Simulation summary

compound & functional & remark & result \\
\hline
a-Si$_{0.63}$Al$_{0.37}$O$_{1.81}$ & r2SCAN+rVV10 & a learned potential made the glass & harmonic heat capacity (100 K) 0.263 J/(g K); harmonic heat capacity (150 K) 0.420 J/(g K); harmonic heat capacity (200 K) 0.553 J/(g K); harmonic heat capacity (250 K) 0.664 J/(g K); harmonic heat capacity (300 K) 0.756 J/(g K); harmonic heat capacity (400 K) 0.894 J/(g K) \\
amorphous Ge47Te53 & r2SCAN+rVV10 & a learned potential made the glass & harmonic heat capacity (500 K) 0.242 J/(g K); harmonic heat capacity (600 K) 0.243 J/(g K) \\